TlRb2Cs2Br5 in No. 5 was studied in r²SCAN (remark: doubtful), where its mean electron effective mass equals 0.71 electron masses. Within r²SCAN, CrMo2NbO6 in No. 146 (remark: doubtful) is found to have a lowest optical phonon at the zone centre (negative if imaginary) of 103.9 cm⁻¹.